Computed values

[r²SCAN] BIn2LaRu2 [P4/mmm], neutral V_La, 24-atom simulation cell: D(E) averaged from about 0.4 eV below to about 0.4 eV above E_F = 0.459 states/eV per atom
[GGA-PBEsol] Sn2SrZn2 [P21/m], (010) face, 4.5 Å slab (remark: doubtful): D(E) averaged from about 0.2 eV below to about 0.2 eV above E_F = 0.198 states/eV per atom
[GGA-PBEsol] AgCu3Ge2Se8Zn2 [C2]: atomic volume = 22.1 Å³/atom
[r2SCAN+SOC] Zr3In2Al [P4/mmm], (110) surface, 6.5 Å film: E_vac − E_F = 3.86 eV